| Formula | Space group | Case | Functional | Remark | Result |
|---|---|---|---|---|---|
| ZnGaAlO4 | Imma | - | DFT (PBEsol) | - | polycrystalline shear modulus in the Voigt-Reuss-Hill approximation 92.07 GPa; Hill-averaged Young's modulus 238.5 GPa; Hill-averaged Poisson ratio 0.295; longitudinal wave speed c_L in a polycrystal 7.648 km/s; v_t (polycrystal) 4.124 km/s |
| NaMoCs2F6 | Fm-3m | -2.4% biaxial strain in the (111) plane | PET-OMat-S (machine-learned potential) | - | V/N 17.9 Å³/atom |
| VZrN2 | P4/mmm | - | MACE-MPA-0 (machine-learned potential) | - | frequency of the lowest Γ-point optical mode (negative values denote imaginary frequencies) 99.27 cm^-1 |
| Ta2GaScO8 | Imm2 | - | PET-OMat-S (machine-learned potential) | - | V/N 11.7 Å³/atom |
| ordered CGe0.5Si0.5 | C2/m | - | DFT (PBE) | - | V/N 11.4 Å³/atom |
| TiFePt3Ni3 | P-4m2 | - | MACE-MPA-0 (machine-learned potential) | - | elastic stiffness constant C44 118.8 GPa; Hill-averaged Poisson ratio 0.307; longitudinal wave speed c_L in a polycrystal 5.138 km/s; v_t (polycrystal) 2.710 km/s; Debye temperature from elastic constants 379.3 K |
| Pd3Pt5Si8 | Pm | - | DFT (PBEsol) | - | electronic density of states near the Fermi level (within about 0.4 eV) 0.254 states/eV per atom |
| WHfLi2S6 | R3 | - | mBJ | doubtful | conduction-band effective mass 1.34 m_0 |